{"formula": "FeZr3Ru2Te3", "sg": "Imm2", "xc": "r2SCAN+rVV10", "magnetic moment per atom [μB/atom]": 0.00}
{"formula": "CsGaTeS", "sg": "Cc, No. 9", "xc": "r2SCAN meta-GGA", "magnetic moment per atom [μB/atom]": 0.00}